Relaxed structures from a DFT study of Mg on Ga's site next to Sc on Ga's site in GaN (P63mc)

They can include metastable forms, forms that only their symmetry keeps from distorting, and reference structures, such as a clean host or a free molecule. Many lattices were held, and may come from another functional. Learned potentials proposed many of the starting structures, and made any amorphous part.

A supercell with the defect (76 Ga, 1 Mg, 78 N and 1 Sc atoms, charge -1), relaxed in r2SCAN:
156
Lattice="11.1438 -2.7574 5.1846 -1.592 -8.2721 10.3692 6.3679 -5.5148 -10.3692" pbc="T T T"
N 7.958 -6.447 -8.403
Ga 6.363 -7.35 -7.778
N 6.365 -7.353 -5.822
N 9.547 -7.353 -5.822
N 12.709 -7.355 -5.824
N 4.768 -4.606 -5.809
Ga 6.371 -9.19 -5.185
Ga 9.556 -9.187 -5.185
Ga 4.774 -6.438 -5.179
Ga 7.957 -6.434 -5.184
Ga 11.135 -6.434 -5.183
N 6.377 -9.193 -3.24
N 9.572 -9.169 -3.233
N 12.74 -9.189 -3.233
N 15.918 -9.194 -3.233
N 4.779 -6.446 -3.226
N 7.961 -6.434 -3.229
N 11.146 -6.429 -3.231
N 3.195 -3.705 -3.229
N 6.369 -3.679 -3.237
Ga 4.75 -10.071 -2.58
Ga 7.985 -10.086 -2.591
Ga 11.152 -10.106 -2.593
Ga 14.333 -10.106 -2.596
Ga 6.372 -7.36 -2.588
Ga 9.557 -7.341 -2.589
Ga 12.739 -7.35 -2.594
Ga 15.931 -7.347 -2.589
Ga 4.787 -4.609 -2.594
Ga 7.959 -4.595 -2.596
N 4.775 -10.025 -0.667
N 11.137 -4.603 -0.651
N 6.443 -12.911 -0.607
N 7.966 -10.11 -0.637
N 11.147 -10.109 -0.639
N 14.325 -10.107 -0.643
N 9.553 -7.353 -0.637
N 12.734 -7.351 -0.639
N 3.17 -7.331 -0.634
N 6.382 -7.339 -0.638
N 4.784 -4.603 -0.64
N 7.963 -4.592 -0.643
N 3.196 -1.863 -0.637
Ga 7.969 -11.961 0.01
Mg 4.766 -11.944 0.002
Ga 11.157 -11.948 0.005
Ga 14.329 -11.942 0
Ga 3.195 -9.186 -0.009
Ga 6.356 -9.191 -0.008
Ga 9.55 -9.193 0.002
Ga 12.736 -9.188 0.001
Ga 4.779 -6.44 -0.004
Ga 7.963 -6.429 0.001
Ga 11.142 -6.438 0.002
Ga 14.331 -6.44 0.004
Ga 3.191 -3.688 -0.001
Ga 6.37 -3.679 -0.001
Ga 1.603 -0.921 0.008
N 14.303 -11.92 1.943
N 9.549 -3.682 1.942
N 9.539 -14.705 1.952
N 4.772 -11.949 2.037
N 7.967 -11.949 1.969
N 11.141 -11.946 1.957
N 3.184 -9.189 1.95
N 6.368 -9.192 1.955
N 9.547 -9.199 1.955
N 12.727 -9.187 1.953
N 11.128 -6.46 1.953
N 1.587 -6.434 1.963
N 4.777 -6.436 1.95
N 7.958 -6.436 1.954
N 3.188 -3.681 1.952
N 6.365 -3.679 1.953
Ga 6.354 -12.864 2.587
Ga 9.551 -12.867 2.596
Ga 12.732 -12.867 2.594
Ga 4.775 -10.125 2.596
Ga 7.954 -10.115 2.593
Ga 11.141 -10.111 2.595
Ga 14.318 -10.099 2.599
Ga 3.186 -7.36 2.584
Ga 6.367 -7.36 2.588
Ga 9.541 -7.366 2.595
Ga 12.732 -7.354 2.595
Ga 1.593 -4.59 2.586
Ga 4.776 -4.601 2.591
Ga 7.959 -4.597 2.594
Ga 11.128 -4.626 2.591
Ga 3.178 -1.84 2.593
Ga 6.349 -1.838 2.595
N 14.25 -15.665 4.517
N 12.733 -12.867 4.547
N 1.603 -10.119 4.535
N 11.141 -10.11 4.549
N 3.195 -7.357 4.534
N 6.369 -7.359 4.543
N 9.551 -7.36 4.549
N 12.732 -7.35 4.549
N 1.596 -4.583 4.533
N 4.774 -4.599 4.545
N 7.948 -4.615 4.545
N 11.14 -4.599 4.545
N 6.377 -12.874 4.557
N 9.555 -12.867 4.551
N 4.776 -10.103 4.562
N 7.96 -10.11 4.551
Ga 12.732 -14.721 5.177
Ga 4.777 -11.953 5.169
Ga 7.96 -11.952 5.182
Ga 11.149 -11.951 5.189
Ga 3.185 -9.191 5.187
Ga 6.366 -9.192 5.187
Ga 9.551 -9.195 5.191
Ga 12.728 -9.186 5.191
Ga 1.623 -6.416 5.168
Ga 4.783 -6.437 5.183
Ga 7.957 -6.44 5.183
Ga 11.141 -6.429 5.184
Ga 6.368 -3.678 5.181
Ga 9.54 -3.667 5.175
N 12.732 -14.709 7.137
N 7.961 -11.948 7.136
N 11.146 -11.944 7.146
N 3.181 -9.19 7.142
N 6.37 -9.191 7.14
N 9.555 -9.193 7.146
N 1.706 -6.372 7.097
N 4.808 -6.431 7.135
N 7.967 -6.434 7.135
N 11.145 -6.434 7.135
Sc 0.003 -7.354 7.738
Ga 9.551 -12.866 7.77
Ga 12.745 -12.873 7.766
Ga 1.602 -10.145 7.781
Ga 4.776 -10.114 7.772
Ga 7.958 -10.112 7.773
Ga 11.143 -10.11 7.797
Ga 6.383 -7.354 7.779
Ga 3.221 -7.345 7.78
Ga 9.556 -7.348 7.772
N 4.775 -10.114 9.725
N 7.95 -10.112 9.72
N 3.214 -7.353 9.733
N 6.378 -7.353 9.728
N 9.554 -7.341 9.719
N 11.143 -10.109 9.767
Ga 11.147 -11.982 10.353
Ga 7.961 -11.948 10.365
Ga 3.182 -9.193 10.367
Ga 6.36 -9.19 10.366
Ga 9.522 -9.173 10.367
N 11.144 -12.078 12.282
N 6.327 -9.185 12.31
N 9.437 -9.126 12.295
Ga 7.91 -10.106 12.973
